formula, space group, case, method, D(E) averaged from about 0.4 eV below to about 0.4 eV above EF [states/eV per atom]
AlAuSc, "P-62c, no. 190", +1.6% (10-10) biaxial strain, AM05, 0.486
GaIn5Se8, "I-4, no. 82", -, OFR2, 0.268